SiO$_2$/Si(110) interface, Si atom (bonded to 3 Si at 2.35 to 2.41 Å; 2.1 Å from the defect's centre; 3.0 Å into the Si from the interface) at a Si vacancy (charge -1; spin moment 1 μB; 4.8 Å into the Si from the interface) in a stack
functional: PBEsol ΔSCF on HSE06 geometries
remark: atoms' shifts narrowly missed their lab check; one small model of the interface; the mean of any spin-split line; the frozen core made Si's shifts 12% too large in test molecules
change in the same atom's Si 2p binding energy on introducing the defect: -0.87 eV